HSEsol predicts that a neutral I vacancy in a sheet of GeI2 (36-atom cell) has a computed widest gap near the Fermi level of 1.566 eV, a computed gap between filled and empty levels of 0.773 eV, a net spin moment of the cell of 1 μB and a largest spin moment on one atom of 0.097 μB. LDA predicts that a (0001)-oriented film of Si3N4 (silicon nitride) (about 7 Å thick, with phosphorus in place of the outermost nitrogen) has a computed band gap of 1.46 eV. r²SCAN gives a neutral missing Cs atom (v_Cs) in tetragonal Cs2PdCl4 (cesium tetrachloropalladate(II)) in P4/mmm (28-atom supercell) a net spin moment of the cell of 1 μB and a largest spin moment on one atom of 0.144 μB. GGA-PBE predicts that the (110) surface of zircon gadolinium vanadate (10.3 Å slab) has a magnetic moment of 1.17 μB/atom.